Computed values

formula & space group & functional & remark & energy measured from that of the P-4m2 ordering with an unlike-pair fraction of 22% [meV per atom] \\
\hline
ordered AlP0.5As0.5 & Pmm2, #25 & LDA & doubtful: it includes the strain energy of another functional's geometry & 0.278 \\